Computed values

We ran r2SCAN+U ΔSCF, scaled to measurement on cubic BaSrHfSnO6 (F-43m, no. 216) and found that its estimated lowest Eu²⁺ 4f→5d absorption energy is 3.52 eV.
When rhombohedral SrHf(BO3)2 (R-3, no. 148) is calculated with r2SCAN+U ΔSCF, scaled to measurement, the estimated lowest Eu²⁺ 4f→5d absorption energy is 3.14 eV.